{"compound": "CH3CH2O adsorbed on F-precovered Mo(110) with 10.7 F atoms per nm²", "system": "surface cell area 1.12 nm²", "method": "rev-vdW-DF2", "remark": "the layer has a lower arrangement that the search missed", "net atoms-in-molecules (AIM) charge of the adsorbate [e]": -0.49, "work function shift upon adsorption [eV]": -0.61, "highest unscaled harmonic adsorbate frequency ω_max [cm-1]": 3043}
{"compound": "ligand-transfer intermediate in the gas-phase reaction TaBr5 + AlI3 → TaBr4I + AlBrI2", "system": "singlet state, old and new bonds both present", "method": "ωB97M-V//ωB97X-D3(BJ)", "remark": "not checked against measurements", "ΔH(298 K) relative to separated reactants [kJ/mol]": -86.0}
{"compound": "amorphous InGaZnO4 (cooled at 3 K/ps)", "system": "O atom (neighbours Ga at 1.82 Å (which has 4 O), Ga at 1.87 Å (3 O), In at 2.08 Å (5 O); 2.58 Å from the defect) at an O vacancy holding one H (charge -1; as H on metal; the missing O was bonded to 1 In and 2 Ga; nearest metals Ga at 1.6 Å, In at 1.6 Å, Ga at 2.2 Å, In at 3.1 Å and Ga at 3.6 Å)", "method": "r2SCAN", "remark": "such values missed their lab check; a learned potential made the glass; metals trap two of the electrons, and in HSE06 such forms are almost never as stable as charge +1", "¹⁷O quadrupolar coupling constant C_Q [MHz]": 5.18, "EFG asymmetry parameter η": 0.49}
{"compound": "As substituting for N at the 180° domain wall on (11-20) in wurtzite AlN", "system": "armchair polarity inversion boundary, 0 charge state, one defect for every 107 Å² of boundary", "method": "r2SCAN on r2SCAN+rVV10 geometries", "remark": "not checked against measurements", "E_b to the domain wall (positive if attractive) [eV]": 0.034, "magnitude of the energy change of the defect from one domain to the other [eV]": 0.000}